{"compound": "Hf4ZnSnC2", "space_group": "P-6m2", "method": "SevenNet-l3i5 (machine-learned potential)", "lowest optical phonon at the zone centre (negative if imaginary) [cm⁻¹]": 42.83}
{"compound": "MgAl2SiO6", "space_group": "R-3", "method": "MACE-MPA-0 (machine-learned potential)", "lowest optical phonon at the zone centre (negative if imaginary) [cm⁻¹]": 231.7}
{"compound": "Ga6N2P2SbAs", "space_group": "P1", "method": "r²SCAN", "lowest optical phonon at the zone centre (negative if imaginary) [cm⁻¹]": 74.96}
{"compound": "CuSnAs2", "space_group": "I-42d", "method": "MACE-MPA-0 (machine-learned potential)", "lowest optical phonon at the zone centre (negative if imaginary) [cm⁻¹]": 65.56}
{"compound": "NiAs-type BaO", "system": "uniaxial ε_[1-100] = +2.4%, ε⊥ = 0", "method": "r²SCAN", "lowest optical phonon at the zone centre (negative if imaginary) [cm⁻¹]": 75.39, "mean electronic relative permittivity": 4.147, "long-wavelength refractive index (mean over directions)": 2.036, "expt.": "unstrained BaO (Fm-3m): electronic permittivity = 4 (square of refractive index), refractive index = 1.98 (at 589.3 nm, 293 K)"}
{"compound": "HfTiAuCu", "space_group": "P4mm", "method": "GGA-PBEsol", "lowest optical phonon at the zone centre (negative if imaginary) [cm⁻¹]": 102.5, "resistivity from phonons at 300 K (in the basal plane) [μΩ cm]": 15.19, "resistivity from phonons at 300 K (along c) [μΩ cm]": 22.64, "electron-phonon coupling constant λ": 0.272, "electrons' mean free path at 300 K [nm]": 7.446}
{"compound": "YMoGe", "space_group": "P4/nmm", "system": "in the unit cell of YTaGe", "method": "r²SCAN", "remark": "doubtful", "lowest optical phonon at the zone centre (negative if imaginary) [cm⁻¹]": 57.27}
{"compound": "CaCuIn2", "space_group": "Cmcm", "system": "at 2 GPa", "method": "GGA-PBEsol", "lowest optical phonon at the zone centre (negative if imaginary) [cm⁻¹]": 72.23}
{"compound": "ordered Cd0.125Mg0.875O", "space_group": "P3m1", "method": "GGA-PBEsol", "lowest optical phonon at the zone centre (negative if imaginary) [cm⁻¹]": 97.23, "mean electronic relative permittivity": 3.341, "long-wavelength refractive index (mean over directions)": 1.828, "birefringence (extraordinary less ordinary index)": 0.033}
{"compound": "Zr2CAs", "space_group": "P6_3/mmc", "method": "SevenNet-l3i5 (machine-learned potential)", "lowest optical phonon at the zone centre (negative if imaginary) [cm⁻¹]": 87.48}
{"compound": "Ge3C", "space_group": "R-3m", "system": "(0001) in-plane biaxial strain of +2.4%", "method": "GFN1-xTB (tight binding)", "lowest optical phonon at the zone centre (negative if imaginary) [cm⁻¹]": 46.98}
{"compound": "LiHfIrSi", "space_group": "F-43m", "method": "GGA-PBEsol", "lowest optical phonon at the zone centre (negative if imaginary) [cm⁻¹]": 176.7, "mean lattice thermal conductivity at 300 K [W/(m K)]": 12.86, "mean lattice thermal conductivity at 300 K with a single isotope of each element [W/(m K)]": 12.98}
{"compound": "Au2N2C2SO", "space_group": "Pm", "system": "(001) in-plane biaxial strain of +1%", "method": "HSE06+D3", "lowest optical phonon at the zone centre (negative if imaginary) [cm⁻¹]": 38.95}
{"compound": "rutile SnO2", "space_group": "P4_2/mnm", "system": "(100) in-plane biaxial strain of +1.5%", "method": "r²SCAN", "lowest optical phonon at the zone centre (negative if imaginary) [cm⁻¹]": 129.6}
{"compound": "ScAgHfS4", "space_group": "Imma", "method": "GGA-PBEsol", "lowest optical phonon at the zone centre (negative if imaginary) [cm⁻¹]": 51.71, "mean lattice thermal conductivity at 300 K [W/(m K)]": 2.734, "mean lattice thermal conductivity at 300 K with a single isotope of each element [W/(m K)]": 2.742}
{"compound": "V4ZnC2P", "space_group": "P-6m2", "method": "PET-OMAD-S (machine-learned potential)", "lowest optical phonon at the zone centre (negative if imaginary) [cm⁻¹]": 109.8}